Relaxed structures from a DFT study of interstitial O near the interface of amorphous Al2O3 on amorphous In3GaZn2O8

They can include metastable forms and reference structures, such as a clean host or a free molecule. Learned potentials proposed many of the starting structures, and made any amorphous part.

A periodic cell (Al52Ga10In30O159Zn20, charge +1, net moment 1 μB), relaxed in r2SCAN:
271
Lattice="11 0 0 0 11 0 0 0 26.1985" pbc="T T T"
O 7.574 9.479 0.238
O 0.393 10.186 0.167
In 8.298 3.54 0.343
O 9.99 4.844 0.31
Zn 3.587 0.315 0.737
In 2.835 3.61 0.714
O 5.599 7.228 0.658
Zn 6.934 0.201 0.829
O 6.022 3.155 1.089
Ga 5.831 5.349 1.054
In 3.507 7.478 1.103
In 9.436 9.193 1.067
O 1.354 7.89 1.206
O 3.978 5.217 1.437
In 0.1 6.203 1.444
Zn 0.064 2.638 1.501
O 9.204 2.39 1.761
O 3.308 9.712 1.758
Zn 1.369 9.832 1.938
O 3.391 1.979 1.968
O 1.185 4.148 2.108
O 9.5 7.426 2.327
O 5.888 0.098 2.477
O 0.874 0.903 2.517
O 8.88 10.554 2.562
O 6.653 5.644 2.74
In 5.451 2.136 2.777
Zn 8.496 5.889 3.104
O 3.992 7.278 3.171
Ga 10.365 0.183 3.446
Zn 4.171 5.183 3.425
Ga 2.362 1.544 3.493
Zn 8.897 2.733 3.599
O 0.62 6.577 3.607
O 0.252 9.507 3.619
In 4.303 9.491 3.59
O 7.213 1.957 3.987
O 9.546 4.509 4.001
Ga 10.252 7.818 4.107
O 4.808 3.536 4.157
In 0.741 4.485 4.239
In 7.28 10.706 4.202
O 3.468 0.335 4.341
Zn 2.375 7.145 4.31
O 6.151 8.937 4.278
O 10.071 1.497 4.641
In 6.371 6.907 4.622
O 1.776 2.641 4.85
O 2.717 5.299 4.807
O 8.574 7.149 4.866
O 2.949 8.737 5.24
Zn 1.204 9.551 5.385
In 6.298 2.896 5.643
O 8.813 10.152 5.622
O 6.936 5.034 5.689
O 10.855 8.136 5.892
O 6.302 0.506 5.995
Zn 4.285 0.539 6.08
In 9.052 4.86 6.128
In 3.078 3.978 6.297
O 0.217 4.886 6.251
O 5.09 6.87 6.276
In 9.214 1.011 6.521
Zn 1.14 1.659 6.491
O 4.476 2.433 6.592
O 8.114 2.926 6.746
In 8.897 8.392 6.865
O 1.044 10.72 6.871
Zn 0.416 6.601 7.043
In 3.89 8.263 7.146
Zn 5.889 5.467 7.33
O 10.576 2.204 7.429
O 9.375 6.386 7.615
O 4.28 10.308 7.621
O 2.116 2.813 7.763
O 1.792 7.784 7.859
O 7.142 8.696 7.951
In 6.441 10.741 7.989
O 4.165 4.727 8.091
Ga 0.916 9.487 8.216
O 8.379 0.537 8.403
In 4.002 2.527 8.706
O 10.168 9.101 8.764
O 5.951 1.699 8.898
In 7.78 2.758 8.864
O 6.832 4.809 8.914
In 0.371 3.004 9.137
O 4.375 8.028 9.245
Zn 8.643 5.587 9.252
O 9.428 3.839 9.726
Zn 2.271 7.509 9.822
O 1.814 9.64 9.83
In 6.561 8.151 9.909
In 3.962 10.102 9.877
O 3.27 1.068 10.018
In 4.808 5.197 10.069
In 9.227 0.061 10.232
O 6.098 10.2 10.16
O 10.864 1.275 10.297
Ga 10.157 8.032 10.334
O 1.837 3.732 10.397
O 8.5 7.185 10.393
O 0.525 6.882 10.606
Zn 1.504 0.411 10.673
O 4.63 3.238 10.714
Zn 5.939 1.615 10.917
O 7.937 1.665 10.887
O 3.195 6.309 11.057
O 6.011 6.488 11.152
O 9.848 9.492 11.514
Ga 2.998 2.737 11.572
In 9.187 2.958 11.892
In 1.423 5.299 11.853
O 3.72 9.527 12.003
Zn 7.86 6.383 12.139
O 2.078 1.289 12.317
In 4.482 7.471 12.301
O 10.83 3.987 12.422
O 7.919 4.53 12.6
O 5.285 1.225 12.681
O 6.238 8.574 12.663
O 2.899 4.073 12.845
Zn 5.494 10.342 12.811
O 9.988 1.369 13.272
Ga 9.905 8.948 13.301
O 8.683 7.553 13.487
Ga 0.806 1.425 13.595
In 2.438 9.454 13.64
O 0.607 8.362 13.721
O 0.897 5.649 14.017
O 3.383 7.518 14.001
Ga 5.868 2.046 14.196
O 5.658 3.89 14.248
Al 10.937 4.213 14.153
Al 7.503 4.209 14.287
O 7.685 2.402 14.441
Zn 3.823 4.48 14.375
In 7.113 8.495 14.575
O 1.288 10.936 14.567
O 0.898 2.863 14.733
O 6.329 10.444 14.668
O 9.384 9.909 14.816
Al 0.729 7.078 14.945
O 9.417 4.488 15.021
In 9.119 1.063 15.205
O 7.256 5.691 15.361
O 3.039 9.377 15.714
Al 3.615 7.626 15.85
O 5.22 1.563 15.918
O 4.019 5.756 15.903
O 10.184 7.241 15.852
O 5.593 7.671 15.931
Al 8.948 5.957 15.958
O 1.895 6.88 16.223
Al 6.119 0.055 16.285
O 2.972 3.514 16.283
Al 9.739 8.946 16.305
Al 1.791 10.514 16.262
Al 5.738 5.841 16.389
Al 1.194 2.634 16.494
O 8.053 8.45 16.617
O 10.356 2.053 16.689
Al 2.343 5.184 16.694
O 7.802 0.387 16.789
O 2.013 1.131 16.881
Al 4.504 2.854 16.948
O 0.257 9.71 16.936
O 0.61 4.308 17.04
O 5.7 4.167 17.225
Al 9.751 3.57 17.405
O 5.468 9.843 17.389
O 8.863 5.154 17.541
Al 6.505 8.27 17.476
O 8.012 2.877 17.829
O 3.831 7.745 17.858
O 6.587 6.4 17.961
Al 7.23 4.446 18.112
O 2.562 10.249 18.215
Al 7.891 1.22 18.344
Al 4.059 9.399 18.34
O 4.161 2.006 18.439
O 2.517 5.298 18.451
Al 2.493 1.124 18.709
Al 0.806 9.618 18.671
O 1.399 2.582 18.816
Al 2.678 6.962 18.941
Al 1.077 4.376 19.093
O 6.442 0.61 19.176
O 10.161 3.501 19.209
O 1.298 8 19.163
O 6.789 8.554 19.232
O 10.131 9.105 19.293
O 9.305 0.894 19.369
O 0.009 5.759 19.465
O 0.769 0.218 19.554
Al 10.86 1.864 19.551
Al 7.175 6.829 19.678
Al 5.018 1.544 19.945
O 7.456 4.741 19.873
Al 9.392 5.066 19.946
Al 10.637 7.45 19.92
O 8.885 6.831 20.02
O 4.494 9.366 20.137
Al 6.354 9.996 20.282
Al 9.46 10.372 20.276
O 3.294 0.89 20.415
O 3.393 6.796 20.545
O 5.833 2.839 20.948
O 1.794 4.327 20.923
O 5.894 6.412 20.857
O 7.946 10.217 21.068
O 0.426 1.915 21.288
Al 6.065 4.655 21.288
Al 4.793 7.788 21.274
Al 0.956 0.203 21.444
O 5.505 0.348 21.378
Al 3.754 10.487 21.488
Al 2.915 5.508 21.638
O 0.128 7.418 21.637
O 2.052 9.815 21.559
O 9.716 4.717 21.668
O 10.407 10.436 21.742
O 6.151 8.788 21.958
Al 1.339 3.11 22.129
Al 6.436 1.643 22.235
O 4.348 4.609 22.206
Al 1.679 8.146 22.4
O 8.12 2.146 22.52
Al 0.103 5.744 22.536
O 3.617 8.258 22.595
Al 7.555 9.548 22.65
Al 8.653 3.869 22.777
O 7.11 4.8 22.815
O 1.886 6.302 22.824
O 2.765 2.469 23.027
O 0.52 4.038 23.32
O 3.935 10.921 23.323
Al 10.459 10.031 23.438
O 1.019 0.437 23.465
Al 4.18 3.418 23.507
O 9.001 8.904 23.461
O 7.016 0.056 23.562
O 5.604 2.35 23.667
Al 2.64 0.924 23.905
O 0.733 8.813 23.867
O 10.081 5.94 23.981
Al 8.464 1.452 24.192
Al 6.592 5.771 24.236
O 5.011 6.408 24.178
Al 4.143 7.891 24.218
Al 5.398 10.76 24.32
O 9.13 3.321 24.419
Al 9.319 7.419 24.445
O 9.796 0.34 24.538
O 7.597 7.145 24.797
O 5.41 9.068 24.776
Al 10.721 4.128 24.936
Al 0.467 0.768 25.327
O 4.147 3.397 25.293
O 2.853 8.203 25.376
O 1.512 4.7 25.528
O 2.317 0.903 25.607
Al 5.708 2.459 25.586
Al 1.038 8.51 25.631
O 7.462 1.74 25.656
O 6.771 4.765 25.686
O 5.175 0.692 25.825
O 0.242 2.481 25.763
Al 6.569 8.212 25.801
O 1.689 5.972 25.879
O 10.268 7.87 25.863

A periodic cell (Al52Ga10In30O159Zn20, charge +1, net moment 1 μB), relaxed in r2SCAN:
271
Lattice="11 0 0 0 11 0 0 0 26.1985" pbc="T T T"
O 7.526 9.47 0.244
O 0.391 10.143 0.191
In 8.249 3.502 0.377
O 5.562 7.166 0.631
In 2.767 3.593 0.729
Zn 6.888 0.199 0.832
Zn 3.6 0.291 0.758
O 9.262 5.175 1.016
Ga 5.785 5.29 1.042
O 6.008 3.15 1.13
In 3.47 7.422 1.083
O 1.319 7.754 1.145
In 9.377 9.167 1.107
O 3.935 5.182 1.445
Zn 0.068 2.525 1.595
In 0.002 6.196 1.554
O 9.216 2.272 1.71
O 3.278 9.666 1.74
O 3.359 1.967 1.97
Zn 1.349 9.742 1.954
O 1.094 4.131 2.072
O 5.847 0.097 2.471
O 0.865 0.87 2.528
O 9.432 7.528 2.454
O 8.861 10.557 2.583
Zn 8.463 5.696 2.741
In 5.41 2.125 2.813
O 6.547 5.629 2.767
O 3.922 7.263 3.142
Zn 4.215 5.209 3.442
Ga 10.355 0.137 3.486
Ga 2.355 1.497 3.506
Zn 8.899 2.721 3.552
In 4.297 9.432 3.577
O 0.27 9.486 3.632
O 0.574 6.556 3.656
O 7.208 1.953 3.97
O 9.504 4.503 3.997
O 4.771 3.525 4.199
Ga 10.191 7.786 4.183
O 6.175 8.902 4.201
In 7.276 10.687 4.193
O 3.486 0.301 4.328
In 0.699 4.454 4.27
Zn 2.343 7.121 4.325
O 10.072 1.504 4.626
In 6.474 6.889 4.622
O 1.772 2.613 4.845
O 2.693 5.275 4.785
O 8.579 7.134 5.052
O 2.975 8.7 5.248
Zn 1.231 9.523 5.381
O 8.841 10.149 5.605
In 6.324 2.869 5.657
O 6.906 4.995 5.691
O 10.878 8.142 5.929
O 6.32 0.48 5.988
Zn 4.295 0.497 6.076
In 9.016 4.962 6.083
In 3.138 3.935 6.233
O 0.171 4.873 6.267
O 5.155 6.899 6.269
In 9.196 1.026 6.498
Zn 1.177 1.627 6.511
O 4.497 2.384 6.598
O 8.146 2.936 6.749
In 8.909 8.41 6.917
O 1.167 10.69 6.87
Zn 0.419 6.581 7.074
In 3.916 8.24 7.157
Zn 5.898 5.473 7.331
O 10.616 2.065 7.49
O 4.3 10.29 7.627
O 2.128 2.848 7.735
O 9.408 6.404 7.67
O 1.813 7.763 7.877
O 7.166 8.72 8.018
In 6.441 10.747 8.007
O 4.187 4.722 8.072
Ga 0.947 9.474 8.212
O 8.378 0.533 8.39
In 4.003 2.54 8.701
O 10.192 9.13 8.782
O 5.958 1.712 8.889
In 7.795 2.765 8.858
O 6.846 4.814 8.921
In 0.386 3.016 9.121
Zn 8.653 5.591 9.268
O 4.39 8.029 9.269
O 9.449 3.842 9.722
Zn 2.29 7.501 9.832
O 1.816 9.646 9.841
In 3.953 10.11 9.876
O 3.256 1.08 10.003
In 6.575 8.181 9.975
In 4.835 5.197 10.059
In 9.26 0.066 10.2
O 6.078 10.236 10.194
Ga 10.173 8.038 10.342
O 10.857 1.326 10.364
O 1.846 3.731 10.394
O 8.516 7.193 10.418
O 0.543 6.891 10.623
Zn 1.494 0.423 10.671
O 4.641 3.239 10.709
Zn 5.958 1.608 10.905
O 7.953 1.662 10.874
O 3.212 6.296 11.061
O 6.027 6.476 11.172
O 9.859 9.502 11.515
Ga 3.012 2.731 11.562
In 9.228 2.943 11.864
In 1.436 5.294 11.854
O 3.725 9.529 12.003
Zn 7.885 6.36 12.145
O 2.096 1.283 12.321
In 4.49 7.472 12.296
O 10.838 4.005 12.434
O 7.956 4.514 12.612
O 6.255 8.588 12.63
O 5.288 1.237 12.671
O 2.899 4.059 12.845
Zn 5.501 10.353 12.78
O 9.999 1.383 13.283
Ga 9.911 8.952 13.295
O 8.691 7.552 13.494
Ga 0.819 1.434 13.592
In 2.441 9.463 13.632
O 0.611 8.364 13.722
O 0.916 5.646 14.04
O 3.393 7.53 13.996
Ga 5.872 2.051 14.187
O 5.668 3.897 14.244
Al 10.944 4.217 14.164
Al 7.514 4.202 14.291
Zn 3.835 4.488 14.358
O 7.685 2.4 14.462
In 7.118 8.505 14.557
O 1.284 10.937 14.561
O 0.903 2.864 14.74
O 6.324 10.445 14.654
O 9.383 9.912 14.809
Al 0.736 7.085 14.947
O 9.435 4.478 15.065
In 9.13 1.067 15.204
O 7.266 5.691 15.359
O 3.046 9.39 15.711
Al 3.623 7.64 15.84
O 5.221 1.569 15.909
O 4.025 5.767 15.888
O 10.193 7.248 15.858
O 5.6 7.681 15.919
Al 8.95 5.971 15.965
O 1.905 6.899 16.224
Al 1.79 10.521 16.249
Al 6.121 0.061 16.269
O 2.976 3.524 16.278
Al 9.74 8.953 16.298
Al 5.743 5.85 16.377
Al 1.202 2.639 16.498
O 8.057 8.45 16.612
O 10.364 2.053 16.701
Al 2.354 5.197 16.673
O 7.803 0.389 16.782
O 2.027 1.135 16.87
Al 4.51 2.865 16.934
O 0.256 9.722 16.929
O 0.616 4.319 17.04
O 5.7 4.179 17.217
Al 9.748 3.587 17.373
O 5.473 9.854 17.383
Al 6.508 8.28 17.469
O 8.864 5.174 17.553
O 8.009 2.89 17.812
O 3.84 7.759 17.852
O 6.584 6.414 17.956
Al 7.229 4.459 18.104
O 2.561 10.26 18.221
Al 7.888 1.233 18.329
Al 4.061 9.414 18.329
O 4.167 2.021 18.428
O 2.522 5.313 18.43
Al 2.505 1.135 18.693
Al 0.802 9.629 18.661
O 1.399 2.583 18.795
Al 2.676 6.976 18.921
Al 1.078 4.386 19.054
O 1.29 8.008 19.146
O 6.441 0.625 19.17
O 10.16 3.508 19.185
O 6.788 8.567 19.23
O 10.121 9.115 19.282
O 9.292 0.905 19.367
Al 10.852 1.87 19.521
O 0.012 5.762 19.475
O 0.752 0.22 19.552
Al 7.173 6.839 19.671
Al 5.023 1.563 19.933
O 7.449 4.754 19.866
Al 9.39 5.06 19.936
Al 10.629 7.458 19.898
O 8.884 6.831 20.02
O 4.495 9.392 20.133
Al 6.349 10.018 20.269
Al 9.45 10.38 20.268
O 3.302 0.911 20.403
O 3.389 6.815 20.528
O 5.838 2.866 20.931
O 1.83 4.328 20.869
O 5.889 6.431 20.854
O 7.936 10.226 21.066
O 0.418 1.924 21.27
Al 6.063 4.677 21.278
Al 4.781 7.805 21.27
Al 0.931 0.212 21.437
O 5.516 0.382 21.383
Al 3.754 10.512 21.478
Al 2.91 5.525 21.615
O 0.116 7.456 21.616
O 2.046 9.844 21.558
O 9.727 4.682 21.657
O 10.384 10.448 21.748
Al 1.386 3.108 22.05
O 6.125 8.807 21.967
Al 6.415 1.705 22.232
O 4.329 4.611 22.197
Al 1.667 8.172 22.389
Al 0.069 5.784 22.502
O 8.104 2.179 22.601
O 3.591 8.266 22.585
Al 7.534 9.553 22.64
Al 8.657 3.918 22.83
O 7.105 4.815 22.803
O 1.853 6.317 22.787
O 2.762 2.446 23
O 0.614 4.06 23.269
O 3.938 10.921 23.311
Al 10.438 10.03 23.441
O 0.999 0.445 23.473
Al 4.143 3.431 23.511
O 8.965 8.923 23.469
O 7.017 0.043 23.598
O 5.579 2.382 23.665
Al 2.635 0.909 23.897
O 9.952 5.978 23.865
O 0.712 8.818 23.863
O 4.966 6.399 24.132
Al 8.384 1.343 24.203
Al 6.536 5.752 24.228
Al 4.1 7.876 24.21
Al 5.377 10.755 24.338
Al 9.243 7.432 24.446
O 9.188 3.38 24.49
O 9.797 0.343 24.573
Al 10.86 3.859 24.794
O 7.535 7.12 24.81
O 5.35 9.062 24.802
O 4.065 3.359 25.299
Al 0.498 0.703 25.352
O 2.787 8.094 25.354
O 2.327 0.816 25.598
Al 5.69 2.524 25.583
O 6.623 4.631 25.598
O 1.927 5.207 25.643
Al 0.99 8.475 25.63
O 7.434 1.75 25.65
O 0.584 5.302 25.735
O 5.165 0.717 25.822
O 0.384 2.481 25.801
Al 6.52 8.197 25.814
O 10.204 7.878 25.853

A periodic cell (Al52Ga10In30O159Zn20, charge +2), relaxed in r2SCAN:
271
Lattice="11 0 0 0 11 0 0 0 26.1985" pbc="T T T"
O 0.389 10.194 0.164
In 8.291 3.528 0.348
O 9.97 4.838 0.333
O 7.564 9.473 0.251
Zn 3.584 0.325 0.734
In 2.799 3.61 0.69
O 5.59 7.209 0.658
Zn 6.915 0.199 0.821
Ga 5.818 5.328 1.05
O 6.026 3.154 1.105
In 3.495 7.456 1.1
In 9.432 9.204 1.067
O 1.354 7.928 1.224
O 3.966 5.2 1.439
In 0.102 6.214 1.435
Zn 0.051 2.627 1.514
O 3.313 9.717 1.747
O 9.197 2.356 1.758
Zn 1.372 9.847 1.936
O 3.39 1.988 1.966
O 1.18 4.114 2.12
O 9.495 7.431 2.329
O 5.887 0.097 2.485
O 0.876 0.889 2.526
O 8.88 10.547 2.578
O 6.643 5.632 2.742
In 5.437 2.137 2.788
Zn 8.492 5.886 3.069
O 3.997 7.273 3.17
Zn 4.154 5.168 3.415
Ga 10.366 0.173 3.459
Ga 2.367 1.54 3.487
Zn 8.898 2.726 3.592
O 0.618 6.57 3.598
O 0.253 9.5 3.624
In 4.31 9.491 3.571
O 7.211 1.961 3.986
O 9.537 4.506 3.977
Ga 10.251 7.81 4.102
O 4.788 3.53 4.194
In 0.733 4.48 4.235
In 7.282 10.697 4.19
O 3.484 0.339 4.334
Zn 2.373 7.146 4.295
O 6.145 8.933 4.296
O 10.08 1.499 4.648
In 6.357 6.896 4.602
O 2.704 5.3 4.802
O 1.786 2.63 4.857
O 8.571 7.116 4.873
O 2.95 8.737 5.233
Zn 1.203 9.544 5.382
O 8.819 10.145 5.613
In 6.316 2.878 5.654
O 6.917 5.019 5.698
O 10.853 8.129 5.888
O 6.326 0.511 5.999
Zn 4.301 0.517 6.07
In 9.035 4.909 6.093
In 3.124 3.944 6.241
O 0.188 4.882 6.241
O 5.084 6.855 6.271
In 9.204 1.005 6.51
Zn 1.149 1.657 6.486
O 4.491 2.404 6.61
O 8.148 2.936 6.751
In 8.898 8.391 6.86
O 1.052 10.723 6.866
Zn 0.419 6.593 7.036
In 3.887 8.26 7.13
Zn 5.881 5.466 7.33
O 10.594 2.178 7.437
O 9.375 6.396 7.617
O 4.291 10.3 7.617
O 2.109 2.832 7.746
O 1.79 7.785 7.853
O 7.141 8.695 7.942
In 6.445 10.74 7.992
O 4.174 4.709 8.088
Ga 0.919 9.488 8.213
O 8.383 0.544 8.397
In 3.999 2.529 8.707
O 10.17 9.115 8.764
O 5.953 1.701 8.908
In 7.784 2.757 8.865
O 6.828 4.816 8.912
In 0.373 3.022 9.146
Zn 8.651 5.587 9.243
O 4.363 8.017 9.236
O 9.432 3.84 9.717
Zn 2.289 7.501 9.809
O 1.822 9.643 9.827
In 6.567 8.144 9.893
In 3.967 10.097 9.871
O 3.273 1.066 10.009
In 4.822 5.194 10.073
In 9.238 0.059 10.222
O 6.099 10.189 10.156
O 10.877 1.274 10.276
Ga 10.165 8.037 10.329
O 1.853 3.74 10.391
O 8.509 7.186 10.386
O 0.54 6.888 10.59
Zn 1.511 0.412 10.667
O 4.633 3.235 10.722
Zn 5.944 1.612 10.921
O 7.943 1.66 10.882
O 3.204 6.302 11.057
O 6.017 6.502 11.153
O 9.858 9.497 11.508
Ga 2.999 2.743 11.575
In 1.419 5.312 11.848
In 9.178 2.953 11.905
O 3.736 9.537 12.009
Zn 7.875 6.384 12.132
O 2.075 1.296 12.307
In 4.483 7.466 12.309
O 10.836 3.979 12.402
O 7.909 4.531 12.581
O 5.286 1.22 12.681
O 6.226 8.584 12.686
O 2.9 4.082 12.848
Zn 5.482 10.341 12.837
O 9.989 1.367 13.268
Ga 9.906 8.961 13.297
O 8.678 7.569 13.47
Ga 0.805 1.425 13.595
In 2.437 9.453 13.645
O 0.606 8.368 13.713
O 0.889 5.659 13.993
O 3.379 7.517 14
Al 10.935 4.218 14.134
Ga 5.87 2.054 14.197
O 5.657 3.896 14.233
Al 7.503 4.219 14.275
O 7.688 2.408 14.421
Zn 3.82 4.473 14.395
In 7.123 8.494 14.591
O 1.296 10.943 14.567
O 0.906 2.874 14.719
O 6.33 10.451 14.663
O 9.382 9.913 14.814
Al 0.726 7.08 14.936
O 9.411 4.5 14.982
In 9.112 1.067 15.204
O 7.255 5.701 15.349
O 3.04 9.38 15.711
O 10.177 7.244 15.839
O 5.217 1.569 15.912
O 4.022 5.763 15.909
Al 8.951 5.949 15.947
Al 3.614 7.629 15.856
O 5.596 7.677 15.934
O 1.891 6.878 16.213
Al 6.112 0.061 16.287
O 2.977 3.522 16.271
Al 9.742 8.95 16.306
Al 1.795 10.519 16.269
Al 5.744 5.847 16.391
Al 1.191 2.639 16.483
O 8.054 8.465 16.621
O 10.355 2.063 16.672
Al 2.342 5.189 16.7
O 7.795 0.396 16.784
O 2.011 1.141 16.881
Al 4.506 2.859 16.95
O 0.258 9.713 16.936
O 0.613 4.308 17.042
O 5.707 4.169 17.218
Al 9.752 3.564 17.421
O 5.466 9.846 17.389
O 8.866 5.147 17.526
Al 6.507 8.275 17.483
O 8.015 2.875 17.837
O 3.826 7.75 17.856
O 6.595 6.402 17.961
Al 7.235 4.446 18.112
O 2.56 10.254 18.21
Al 7.889 1.217 18.348
Al 4.058 9.404 18.344
O 4.162 2.01 18.438
O 2.518 5.301 18.454
Al 2.493 1.129 18.711
Al 0.805 9.621 18.674
O 1.397 2.583 18.827
Al 2.68 6.966 18.946
Al 1.083 4.375 19.1
O 6.44 0.608 19.177
O 10.16 3.501 19.221
O 1.297 8.001 19.166
O 6.791 8.555 19.237
O 10.13 9.104 19.294
O 9.307 0.892 19.368
O 0.011 5.757 19.477
O 0.77 0.217 19.562
Al 10.861 1.861 19.562
Al 7.178 6.829 19.681
Al 5.019 1.546 19.946
O 7.465 4.743 19.873
Al 10.64 7.452 19.924
Al 9.394 5.063 19.961
O 8.89 6.829 20.031
O 4.494 9.368 20.139
Al 6.354 9.997 20.287
Al 9.46 10.371 20.28
O 3.297 0.892 20.414
O 3.395 6.8 20.547
O 5.835 2.842 20.945
O 1.795 4.33 20.927
O 5.895 6.412 20.856
O 7.946 10.218 21.073
O 0.423 1.915 21.299
Al 6.064 4.656 21.289
Al 4.796 7.79 21.276
O 5.505 0.35 21.382
Al 0.953 0.202 21.454
Al 3.756 10.491 21.491
Al 2.92 5.512 21.64
O 0.13 7.421 21.643
O 2.054 9.818 21.565
O 9.723 4.721 21.689
O 10.405 10.432 21.748
O 6.151 8.788 21.963
Al 1.347 3.109 22.126
Al 6.431 1.648 22.238
O 4.35 4.611 22.206
Al 1.685 8.153 22.406
O 8.118 2.143 22.523
Al 0.111 5.759 22.547
O 3.619 8.259 22.597
Al 7.555 9.547 22.654
Al 8.648 3.861 22.785
O 7.114 4.801 22.812
O 1.889 6.306 22.826
O 2.766 2.475 23.031
O 0.52 4.039 23.324
O 3.934 10.923 23.329
Al 10.454 10.028 23.443
O 1.021 0.44 23.471
Al 4.18 3.427 23.513
O 8.997 8.898 23.47
O 7.016 0.053 23.571
O 5.604 2.358 23.669
Al 2.642 0.93 23.909
O 0.732 8.814 23.872
O 10.098 5.941 24.003
Al 8.457 1.446 24.194
Al 6.591 5.763 24.238
O 5.013 6.401 24.174
Al 4.145 7.882 24.217
Al 5.396 10.756 24.326
O 9.134 3.323 24.423
O 9.794 0.341 24.54
Al 9.316 7.417 24.458
O 7.598 7.131 24.813
O 5.401 9.063 24.788
Al 10.712 4.156 24.95
Al 0.464 0.772 25.323
O 4.143 3.399 25.299
O 2.845 8.177 25.374
O 1.496 4.716 25.502
O 2.312 0.925 25.611
Al 5.708 2.471 25.587
Al 1.034 8.509 25.636
O 7.458 1.74 25.658
O 6.753 4.738 25.676
O 5.174 0.696 25.828
O 0.239 2.49 25.774
Al 6.562 8.202 25.81
O 10.266 7.873 25.874
O 1.63 5.98 25.974
